Simulation summary

At the r2SCAN level, hexagonal Os (space group P6$_3$/mmc) ([2$\bar{1}$$\bar{1}$0] tensile deformation with full transverse and shear relaxation) shows an interatomic distance for the most elongated Os–Os neighbor pair under 0% tensile strain of 2.738 angstrom, an interatomic distance for the most elongated Os–Os neighbor pair under 1% tensile strain of 2.765 angstrom, an interatomic distance for the most elongated Os–Os neighbor pair under 2.5% tensile strain of 2.807 angstrom, an interatomic distance for the most elongated Os–Os neighbor pair under 5% tensile strain of 2.875 angstrom, an interatomic distance for the most elongated Os–Os neighbor pair under 7.5% tensile strain of 2.943 angstrom and an interatomic distance for the most elongated Os–Os neighbor pair under 10% tensile strain of 3.012 angstrom.